Calculated properties

When CoPtNi2 intermetallic (No. 65) is calculated with EAM (force field), the K0 is 200 GPa. We ran DFT (PBEsol) on the yttrium scandium aluminum nitride YScAl2N4 (No. 25) (remark: doubtful) and found that its relative permittivity εr (electronic contribution, averaged over directions) is 8.293 and its static refractive index n(0) averaged over directions is 2.880.